{"compound": "amorphous InGaZnO_x (In/Ga/Zn molar ratio 1/1/4)", "system": "O atom (bonded to 1 In and 3 Zn; 2.99 Å from the defect) at interstitial H (charge +1; as a hydroxyl; nearest metals In at 2.5 Å, Zn at 2.5 Å, Zn at 2.5 Å, Zn at 2.7 Å and In at 2.8 Å)", "method": "LAK on r2SCAN geometries", "remark": "such values missed their lab check; a learned potential made the glass; includes a lasting rearrangement of the glass", "C_Q (e²qQ/h) of ¹⁷O [MHz]": -1.60}
{"compound": "In2O3 in the amorphous phase", "system": "O atom (bonded to 3 In; 3.11 Å from the defect) at interstitial H (charge +1; as a hydroxyl; nearest metals In at 2.7 Å, In at 2.8 Å, In at 3.1 Å, In at 3.2 Å and In at 3.2 Å)", "method": "DFT-r2SCAN", "remark": "such values missed their lab check; a learned potential made the glass; includes a lasting rearrangement of the glass", "C_Q (e²qQ/h) of ¹⁷O [MHz]": 4.29, "quadrupolar asymmetry": 0.62}